Simulation summary

formula, symmetry, case, method, remark, energy of substitution [eV]
orthorhombic Mg2ZnO3, Immm, "Ga_Zn, 1 in 5", GGA-PBE, -, 1.3
ZrAsBr, -, "S_Br in a sheet, 1 in 12", DFT-LDA, -, 0.9
Hf2CSn MAX phase, -, "In_Sn, 1 in 8", GGA-PBEsol, -, 0.2
tetragonal ScInAl2N4, I-4, "Sn_In, under -1% of biaxial strain in the (001) plane, 1 in 4", MACE-MPA-0+D3(BJ) (machine-learned potential), -, 0.2
orthorhombic palladium diselenide, Pbca, "Bi_Se, 1 in 16", rVV10, -, -0.1
gamma-triphosphorus pentanitride, Imm2, "Ge_P (4-fold site), 1 in 12", r2SCAN+rVV10, doubtful: it includes the strain energy of another functional's geometry, 4.1
trigonal SnPtSSe3, P3m1, "Br_S, 1 in 4", vdW-DF-C09, doubtful: it includes the strain energy of another functional's geometry, -0.2
tetragonal Al2AsP, P-4m2, "Se_P, 1 in 8", GGA-PBE, doubtful, 0.7
rhombohedral cadmium(II) sulfide, R3m, "In_Cd, under -0.75% of biaxial strain in the (111) plane, 1 in 16", MACE-MPA-0 (machine-learned potential), -, 0.3
rhombohedral GeSi7, R3, "In_Ge, 1 in 4", GGA-PBEsol, -, 0.6
InSb, P3m1, "Sn substituting for In, 1 in 18", GGA-PBE, doubtful: it includes the strain energy of another functional's geometry, 0.5
trigonal TiSnS2Te2, P3m1, "Sb_Sn, 1 in 4", r2SCAN+D3(BJ), -, 0.6
rhombohedral ScInN2, R-3m, "C_N, 1 in 14", GGA-PBEsol, -, 3.6
rhombohedral gallium trifluoride, R-3c, "Si_Ga, 1 in 8", DFT-LDA, doubtful: it includes the strain energy of another functional's geometry, -0.4
monoclinic Si5GeN8, Pm, "C_N (site 5 of 8), 1 in 16", r²SCAN, -, 3.6
trigonal Al4TeSe2S, P3m1, "Br_Se (site 2 of 2), 1 in 8", PBEsol+D3, doubtful: it includes the strain energy of another functional's geometry, 0.5
TiCuAl4, I4/mmm, "Si substituting for Al, 1 in 16", GGA-PBEsol, -, -0.7
aluminum nitride, -, "In_Al, 1 in 18", PET-OMat-S (machine-learned potential), -, 3.6
Ge3Si3N8, Pm, "C substituting for N (site 6 of 8), 1 in 16", MACE-MPA-0 (machine-learned potential), -, 2.7
hexagonal BeZrB, P-6m2, "Sc_Zr, 1 in 8", GGA-PBEsol, -, 0.9
tetragonal HfTaB2, P4/mmm, "Cl_B (next to 4 Hf and 2 Ta), 1 in 16", PET-MAD-S 1.6 (machine-learned potential), -, -1.0
Li6Cl5Br, P2/m, "Te substituting for Cl (site 2 of 3), 1 in 10", GGA-PBEsol, -, 4.0
orthorhombic BaSi2, Pnma, "P substituting for Si (site 3 of 3), 1 in 16", SevenNet-0 (machine-learned potential), -, -0.6
cubic TiTaRe2, Fm-3m, "Nb_Ti, 1 in 8", PET-OMat-S (machine-learned potential), -, 0.3
orthorhombic Ga2AlN3, Cmc2_1, "Pb_Al, 1 in 4", GGA-PBEsol, -, 6.3
β-silicon nitride, P6_3/m, "C_N (site 1 of 2), 1 in 16", r2SCAN+D4, doubtful: it includes the strain energy of another functional's geometry, 3.7
tetragonal SrAl4, I4/mmm, "Zn_Al (4-fold site), 1 in 20", GGA-PBE, doubtful: it includes the strain energy of another functional's geometry, -0.1
TaMoS2Te2, P-6m2, "W substituting for Mo, 1 in 4", PBE+D3(BJ), -, 0.2
cadmium telluride, -, "P_Te, 1 in 16", GGA-PBEsol, doubtful: it includes the strain energy of another functional's geometry, 1.3
orthorhombic HfPN3, Amm2, "As_P, 1 in 6", r²SCAN, doubtful, 2.5
trigonal HfZrSnSe6, P3m1, "As_Se (site 6 of 6), 1 in 24", GGA-PBE, doubtful: it includes the strain energy of another functional's geometry, 2.1
trigonal MgZnO2, P3m1, "In_Mg, under -1.5% of biaxial strain in the (0001) plane, 1 in 9", GGA-PBE, doubtful: it includes the strain energy of another functional's geometry, 3.7